[DFT-PBEsol] GaIn2P3 (space group No. 8) (remark: doubtful: it relaxed to a cell whose proportions differ from the given one's by over 8%): harmonic mean of the directional hole effective masses = 0.151 mₑ